Computed values

Crystal  Symmetry  System  Functional  Remark  ⁴⁷Ti principal hyperfine coupling constant (smallest in magnitude) [MHz]  Intermediate-magnitude principal value of the ⁴⁷Ti hyperfine tensor [MHz]  ⁴⁷Ti hyperfine matrix eigenvalue with the largest absolute value [MHz]  Core spin-polarisation contribution to the ⁴⁷Ti Fermi contact term [MHz]
rutile TiO2  P42/mnm  Cr on Ti's site, charge 0, spin 1, about C2 symmetry, nucleus: Ti with 6 O at 1.92 to 2.05 Å, 3.52 Å from the atom with the most spin, mean of 4 alike  HSE  hardly checked against measurements for such a metal  -0.41  -0.50  -0.96  0.20